{"formula": "tetragonal Sr2CuO2ClI", "sg": "No. 107", "case": "neutral I monovacancy, 35-atom supercell, elemental reference states", "xc": "MACE-MPA-0 (machine-learned potential)", "formation energy E_f [eV]": 1.80}
{"formula": "Li2CuRhO4", "sg": "P2/m", "case": "neutral Rh vacancy, 32-atom cell, from the pure elements", "xc": "r2SCAN meta-GGA", "formation energy E_f [eV]": 3.27}
{"formula": "intermetallic Nb2IrPd", "case": "film, in (110) orientation,, t ≈ 8 Å, outermost Nb atoms replaced with Ta", "xc": "vdW-DF2", "density of states N(E) averaged over approximately EF ± 0.2 eV [states/eV per atom]": 0.851}
{"formula": "monoclinic Ba2RuO2Se2(010)", "sg": "No. 12", "case": "6.0 Å thick film", "xc": "SevenNet-0 (machine-learned potential)", "γ_surf [J/m^2]": 0.42}
{"formula": "tetragonal intermetallic BaSn3", "sg": "No. 139", "xc": "DFT (PBEsol)", "formation energy per atom [eV atom⁻¹]": -0.52, "measured": "BaSn3 (P63/mmc): formation enthalpy -194.6 kJ/mol"}
{"formula": "hexagonal intermetallic Mg4IrPdIn2(11-20)", "sg": "No. 187", "case": "9.2 Å thick film", "xc": "DFT-LDA", "remark": "doubtful", "density of states N(E) averaged over approximately EF ± 0.2 eV [states/eV per atom]": 0.522}
{"formula": "intermetallic Fe3Pt2Pd", "case": "film, in (101) orientation,, film thickness ca. 10 Å, Miller indices {301} in the underlying tetragonal lattice, Ag substitution at the outermost Pt positions", "xc": "DFT (PBEsol)", "density of states N(E) averaged over approximately EF ± 0.2 eV [states/eV per atom]": 0.784, "spin polarisation of the electronic states near the Fermi level [%]": -56.28, "highest spin moment of any atom [μB]": 3.054}
{"formula": "TaNbC2", "sg": "I41/amd", "case": "(001) surface, 8.9 Å film", "xc": "DFT (PBEsol)", "γ_surf [J/m^2]": 1.77}
{"formula": "trigonal ordered Ta1.75Nb0.25N", "sg": "No. 156", "case": "neutral Nb monovacancy, supercell of 48 atoms", "xc": "BEEF-vdW", "density of states N(E) averaged over approximately EF ± 0.4 eV [states/eV per atom]": 0.441}
{"formula": "intermetallic Y3Rh2Au3", "case": "film, in (10-10) orientation,, thickness t ≈ 12 Å (ordered-cell indices)", "xc": "DFT (PBEsol)", "work function φ [eV]": 3.50}
{"formula": "rhombohedral intermetallic W6Ag(10-11)", "sg": "No. 148", "case": "7.8 Å thick film", "xc": "TM", "remark": "doubtful: it includes the strain energy of another functional's geometry", "γ_surf [J/m^2]": 3.67}
{"formula": "trigonal titanium tantalum carbide (TiTaC)", "sg": "No. 156", "case": "(11-20) facet, 4.6 Å thick film", "xc": "PET-OMat-S (machine-learned potential)", "γ_surf [J/m^2]": 2.81}
{"formula": "chalcopyrite copper indium diselenide", "case": "W dopant on an In site, on 1 of 10 sublattice sites", "xc": "r2SCAN+rVV10", "calculated HOMO-LUMO energy gap ΔEHL [eV]": 0.000}
{"formula": "hexagonal intermetallic BaIr(11-20)", "sg": "No. 194", "case": "10.5 Å thick film", "xc": "r2SCAN+SOC", "remark": "doubtful", "density of states N(E) averaged over approximately EF ± 0.2 eV [states/eV per atom]": 0.521}
{"formula": "monoclinic hafnium sulfide (Hf2S3)", "sg": "No. 12", "case": "(010) facet, 5.3 Å thick film", "xc": "HSE06 hybrid DFT", "work function φ [eV]": 4.27}
{"formula": "Bi2InS4I", "sg": "C2/m", "case": "(010) surface, 7.9 Å film", "xc": "DFT-LDA", "CBM depth below vacuum [eV]": 4.07}
{"formula": "orthorhombic tantalum rhodium phosphide (TaRhP)", "sg": "No. 62", "case": "As dopant on a P site, on 1 of 8 sublattice sites", "xc": "r2SCAN meta-GGA", "substitution energy E_sub [eV]": 0.99}
{"formula": "rhombohedral In5NAs3Sb(11-20)", "sg": "No. 160", "case": "8.4 Å thick film", "xc": "HSE06 hybrid DFT", "ionisation energy [eV]": 5.27}
{"formula": "monoclinic HfZrS3Se", "sg": "No. 12", "case": "2D slab, 5-layer", "xc": "r2SCAN+D3(BJ)", "ionisation energy [eV]": 6.36}
{"formula": "indium vanadate-V", "case": "Li dopant on a vanadium site, on 1 of 4 sublattice sites", "xc": "r2SCAN meta-GGA", "highest spin moment of any atom [μB]": 0.601}
{"formula": "trigonal Hf2TaSe3Te3", "sg": "No. 156", "xc": "rVV10", "density of states N(E) averaged over approximately EF ± 0.4 eV [states/eV per atom]": 0.385}
{"formula": "hcp Ag", "sg": "P63/mmc", "xc": "r2SCAN meta-GGA", "density of states N(E) averaged over approximately EF ± 0.4 eV [states/eV per atom]": 0.272}
{"formula": "rhombohedral intermetallic La2Sc", "sg": "No. 155", "xc": "r2SCAN meta-GGA", "density of states N(E) averaged over approximately EF ± 0.4 eV [states/eV per atom]": 1.502}
{"formula": "CaGa4", "sg": "I4/mmm", "xc": "r2SCAN meta-GGA", "remark": "doubtful: two programs disagree under PBEsol", "length of lattice vector c [Å]": 10.65, "measured": "a = 4.365, c = 10.65 Å (BaAl4 type)"}
{"formula": "tetragonal intermetallic Ti2Pd2In(100)", "sg": "No. 127", "case": "11.0 Å thick film", "xc": "SOGGA", "density of states N(E) averaged over approximately EF ± 0.2 eV [states/eV per atom]": 1.217}
{"formula": "orthorhombic intermetallic SrMgPd(100)", "sg": "No. 62", "case": "11.3 Å thick film", "xc": "r2SCAN+D3(BJ)-ATM", "work function φ [eV]": 3.67}
{"formula": "monoclinic intermetallic Ti4TaAl5", "sg": "No. 10", "case": "neutral Ta on the Ti site (next to 8 Al and 4 Ti), 30-atom supercell, elemental reference states", "xc": "DFT-LDA", "remark": "doubtful: it includes the strain energy of another functional's geometry", "formation energy E_f [eV]": 0.35}
{"formula": "monoclinic cesium calcium cadmium sulfide (Cs2CaCd2S4)", "sg": "No. 12", "case": "(010) facet, 8.4 Å thick film", "xc": "r2SCAN meta-GGA", "ionisation energy [eV]": 4.28}
{"formula": "Pd2GeO6", "case": "neutral O monovacancy (next to 3 Pd) in a sheet, supercell of 27 atoms", "xc": "HSE06 hybrid DFT", "calculated largest spacing between adjacent energy levels near the Fermi level [eV]": 1.613, "calculated HOMO-LUMO energy gap ΔEHL [eV]": 1.613}
{"formula": "orthorhombic intermetallic AgInBi", "sg": "No. 71", "xc": "PET-OMat-S (machine-learned potential)", "cell volume per atom [Å3/atom]": 26.0}
{"formula": "monoclinic bismuth manganese nickel oxide (Bi2MnNiO6)", "sg": "No. 14", "case": "neutral Ni monovacancy, supercell of 40 atoms", "xc": "r2SCAN meta-GGA", "calculated largest spacing between adjacent energy levels near the Fermi level [eV]": 1.104, "calculated HOMO-LUMO energy gap ΔEHL [eV]": 0.000}
{"formula": "tetragonal intermetallic YPd5Ga", "sg": "No. 123", "case": "neutral Y monovacancy, supercell of 28 atoms", "xc": "HSE06 hybrid DFT", "density of states N(E) averaged over approximately EF ± 0.4 eV [states/eV per atom]": 0.299}